r2SCAN predicts that monoclinic YCuTe2 in P2/m (remark: another defect is cheaper) has a minimum swap energy ΔE_swap over pairs of unlike atoms of 0.94 eV.
r2SCAN predicts that a neutral vacancy on the La sublattice (V_La) in aragonite-type lanthanum orthoborate (La-rich regime) has a formation energy E_f of 15.3 eV.
r2SCANh predicts that tetragonal CaMo2O4 in I-4m2 has a theoretical VBM–CBM gap of 1.9 eV.
r2SCAN predicts that Sc4ZrNi2Bi in I4/mcm has a cell volume per atom of 21 Å^3/atom.
r2SCAN+rVV10 gives rhombohedral Sr4MoO6 in R-3c a maximum magnetic moment on an individual atom of 0.99 μ_B, a net magnetization of 0.00 T and a min(E_non-FM) − E_FM of -18 meV per magnetic atom.
r2SCAN gives a (10-11)-oriented surface of hexagonal W2GaC in P63/mmc an E_surf of 1.8 J/m².
r2SCAN predicts that LiRh in Pm-3m has a calculated density of 7.58 g/cm³, an energy above the convex hull of competing phases of 244 meV/atom, a cohesive energy of the solid of 3.44 eV per atom and a DOS at the Fermi level of 0.89 per eV per atom.
r2SCAN+rVV10 gives Ti3PdZn2 in P4/mmm a calculated density of 6.91 g/cm³, an energy above the convex hull of competing phases of 34 meV/atom, a cohesive energy of the solid of 4.10 eV per atom and a DOS at the Fermi level of 0.69 per eV per atom.